Computed values

| Crystal | Symmetry | Case | Functional | Remark | Result | expt. |
|---|---|---|---|---|---|---|
| ScInGa2Al2N6 | Cm, No. 8 | - | r2SCAN meta-GGA | - | electron effective mass 0.25 m_e | - |
| WMoS2Se2 | Cm, No. 8 | isolated sheet, 1-layer | r2SCAN meta-GGA | - | ionization potential 5.68 eV | - |
| ordered AlP0.4As0.6 | R3m, No. 160 | - | GGA-PBEsol | - | transverse speed of sound in a polycrystal 3.617 km/s; elastic Debye temperature 428.4 K | - |
| Pb2SnTiO6 | I4/m, No. 87 | - | GGA-PBE | - | volume 13.2 Å³/atom | - |
| AuAg6 | R-3 | (11-20) surface, 11.4 Å film | GGA-PBEsol | - | surface energy 1.17 J/m2 | - |
| orthorhombic perovskite barium zirconium trisulfide(100) | - | 3.5 Å thin film | GGA-PBEsol | - | mean distance to the nearest neighbour 2.566 Å; distance between the film's outermost nuclei 2.191 Å; shortest distance between two atoms 2.406 Å | - |
| chromium orthoniobate (CrNbO4) | I-4m2, No. 119 | - | r2SCAN meta-GGA | - | magnetic moment 0.50 μB/atom | - |
| dimanganese phosphide (Mn2P) | P-62m, No. 189 | point defect S(P) (site 2 of 2), 1 of 9 replaced | GGA-PBEsol | - | lattice constant a 5.936 Å; lattice constant c 3.268 Å; mean distance from the doped site to its 9 nearest neighbours 2.254 Å; change in volume per atom -0.475 % | - |
| gallium monosulfide (GaS) | P-6m2, No. 187 | isolated sheet, 2L | r2SCAN+D3(BJ) | - | electron affinity 3.85 eV | - |
| MgZnSSe | P3m1, No. 156 | - | HSE06@PBE | - | theoretical band gap 2.93 eV | - |
| ordered Ga0.5Al0.5As | Cm, No. 8 | - | MACE-MPA-0 (machine-learned potential) | - | volume 23.6 Å³/atom | - |
| α-tin(II) oxide | P4/nmm, No. 129 | - | DFT-LDA | - | density of states within about 0.2 eV of the Fermi level 0.067 states/eV per atom | - |
| bcc gold(111) | - | 16.2 Å thin film | EAM (force field) | - | surface energy 1.56 J/m2 | Au (Fm-3m): mean surface energy 1.39 J/m² (at the melting point) |
| hcp metallic silver(10-10) | P63/mmc, No. 194 | 7.4 Å thin film | GGA-PBE | doubtful: it includes the strain energy of another functional's geometry | surface energy 0.76 J/m2 | Ag (Fm-3m): mean surface energy 1.086 J/m² |
| MoTe4Br | P-1, No. 2 | isolated sheet, 2L | HSE06@PBE | - | theoretical smallest direct gap 1.402 eV | - |
| TlAlPAs | P3m1 | (11-20) surface, 6.2 Å film | HSE06+D3(BJ) | - | theoretical smallest direct gap 1.495 eV | - |
| calcium molybdenum oxide (CaMoO4) | I41/a, No. 88 | - | DFT-LDA | - | lattice constant a 5.135 Å; lattice constant c 11.06 Å; density 4.555 g/cm³; mean distance to the nearest neighbour 1.872 Å; shortest distance between two atoms 1.771 Å | a = 5.226, c = 11.43 Å (scheelite, 298 K, X-ray diffraction), density 4.3 g/cm³ (powellite) |
| GaAlAsBi | I212121 | under +2% of biaxial strain in the (001) plane ({001} on the underlying tetragonal axes) | DFT-LDA | - | theoretical gap between filled and empty levels 0.000 eV | - |
| ordered Sn0.5Ge0.5O2(100) | P-421m, No. 113 | 4.6 Å thin film | r2SCAN meta-GGA | - | ionization potential 8.84 eV | - |
| L12 CoPd3 | - | - | SevenNet-0 (machine-learned potential) | - | energy of mixing from Pd and Co in the Fm-3m structure 42.78 meV/atom | - |
| ordered Hf0.75Zr0.25O2 | I-42m, No. 121 | neutral point defect V(Hf) (site 1 of 2), 24-atom supercell, referenced to the pure elements | GGA-PBE | - | formation energy 16.50 eV | - |
| Zn3SSe2(10-10) | P63mc, No. 186 | 6.9 Å thin film | HSEsol | - | theoretical band gap 2.86 eV | - |
| ordered In0.5Ga0.5As | P3m1, No. 156 | - | GGA-PBE | doubtful: it includes the strain energy of another functional's geometry | formation energy -0.25 eV/atom | - |
| PdNi6AgIn4 | Pmm2, No. 25 | - | r2SCAN meta-GGA | - | density of states within about 0.4 eV of the Fermi level 0.664 states/eV per atom | - |
| PdNiGeSi(100) | Pmn21, No. 31 | 7.0 Å thin film | r2SCAN meta-GGA | doubtful: it includes the strain energy of another functional's geometry | surface energy 1.42 J/m2 | - |
| Ga4P3N | P-43m, No. 215 | neutral point defect Cu(i), 32-atom host supercell | GGA-PBE | - | largest shift of a host atom 0.148 Å | - |
| Ti3O | P-31c, No. 163 | neutral point defect V(Ti), 48-atom host supercell | r2SCAN meta-GGA | - | mean outward shift of the defect site's first shell of neighbours 0.083 Å; largest shift of a host atom 0.094 Å | - |
| ScTaGaAl(110) | Pmm2, No. 25 | 7.1 Å thin film | GGA-PBEsol | doubtful: the k-mesh, or the interpolation on it, may be too coarse | density of states within about 0.2 eV of the Fermi level 0.945 states/eV per atom | - |
| Sn4Ge3(110) | C2/m, No. 12 | 8.0 Å thin film | LDA (VWN) | - | density of states within about 0.2 eV of the Fermi level 0.437 states/eV per atom | - |
| Bi2TeSSe | - | sheet | GGA-PBE | - | mean distance to the nearest neighbour 2.898 Å; height between the outermost atoms 7.426 Å; lattice constant a 7.306 Å; lattice constant b 12.67 Å; mean distance from Te to its 3 nearest neighbours 3.159 Å; mean distance from S to its 3 nearest neighbours 2.868 Å | - |
| fcc aluminium(111) | - | 11.7 Å thin film | GGA-PBEsol | - | density of states within about 0.2 eV of the Fermi level 0.476 states/eV per atom | - |
| ruthenia (RuO2) | Pa-3, No. 205 | (110) surface plane, 3.4 Å thin film | AM05 | doubtful: it includes the strain energy of another functional's geometry | surface energy 1.63 J/m2 | - |